First-principles data

H_i in a melt-quenched a-InGaZnO4 model, dT/dt = -3 K/ps during the quench, 168-atom sample no. 8, Fermi level at the conduction band minimum, against ½H2; HISS (remark: a learned potential made the glass; not checked against measurements; includes a lasting rearrangement of the glass); formation energy at the most stable site (charge -1, as a hydroxyl beside two trapped electrons) 0.42 eV
pristine Cu(111), surface Cu atom (bonded to 9 Cu, and to C and Ru of the adsorbate; 0.1 Å above the adsorbate-free surface's top heavy atom; one of 2 alike) beside reacted tricarbonyl(1,3-cyclohexadiene)ruthenium (split into C8H8O2Ru (on Cu) and CO (on Cu)), coverage 1.14 per nm²; RPBE ΔSCF on r2SCAN+rVV10 geometries (remark: its lab check passed, but had no case like this; other products may be lower); core-level Cu 2p3/2 binding energy (from the Fermi level, calibrated to one measured line) 932.82 eV; core-level Cu 2p3/2 binding-energy shift (relative to the substrate's own line) 0.01 eV
gas-phase dissociative ionization e⁻ + AsEt2 → AsEt + C2H5⁺ + 2 e⁻; r2SCAN-D4//ωB97X-D3(BJ) (remark: not checked against measurements); thermochemical threshold energy at 0 K 10.55 eV
clean CuO(111) surface, reaction Cu* + Hacac(g) → Cu(acac)* + H* (on O) at a top Cu atom (originally bonded to 3 O), 1.39 nm² cell; RPBE//r2SCAN+rVV10 (remark: not checked against measurements; its electronic state is in doubt; r2SCAN+rVV10 distorts this crystal's cell); reaction energy of the ligand's uptake -0.06 eV
tetragonal (P4mm) KNbO3(001) sandwiched between SrO-terminated SrMoO3(001) electrodes under short-circuit conditions, 17 cation planes thick, ending in NbO2, cubic perovskite SrMoO3 strained to fit the film, abrupt single-domain model, planes counted from the interface that the polarization points away from; r2SCAN+rVV10 (remark: not checked against measurements); mean cation Bader charge in cation plane 7 2.84 e; mean cation Bader charge in cation plane 8 0.83 e; mean cation Bader charge in cation plane 9 2.82 e; mean cation Bader charge in cation plane 10 0.83 e; mean cation Bader charge in cation plane 11 2.81 e; mean cation Bader charge in cation plane 12 0.83 e
one Pt atom on a perfect, vacancy-free 1T-HfSe2 ML sheet (freestanding), where it lands; r2SCAN+rVV10 (remark: this method missed its lab check); distance from the sheet's mid-plane 1.66 Å
splitting of surface-bound SiHCl into surface-bound SiCl and one hydrogen adatom on the nickel/silicon-terminated (010) face of NiSi (b the shortest axis, c the longest); harmonic transition-state theory on rev-vdW-DF2 (remark: this method missed its lab check on barriers; the saddle has no imaginary mode on a rigid slab); log10 of the forward rate constant in s⁻¹ (200 °C) 10.1; log10 of the forward rate constant in s⁻¹ (300 °C) 10.6; log10 of the forward rate constant in s⁻¹ (400 °C) 10.9; log10 of the backward rate constant in s⁻¹ (300 °C, per site at unit coverages) 7.7
amorphous In-Ga-Zn oxide (In:Ga:Zn = 2:1:1), O atom (bonded to 4 In at 2.15 to 2.27 Å), defect-free, quenched sample 7; LAK on r2SCAN geometries (remark: such values missed their lab check; a learned potential made the glass); quadrupole coupling C_Q of ¹⁷O -2.81 MHz